Sc2CoIn (P4/mmm), element: Co, hole: whole; r²SCAN, with a whole hole (remark: may be 1 to 2 eV off in a magnet with no gap); first inflection of the Co K edge with a whole hole 7716.7 eV; first peak of the Co K edge with a whole hole 7718.2 eV; tallest peak of the Co K edge with a whole hole 7728.5 eV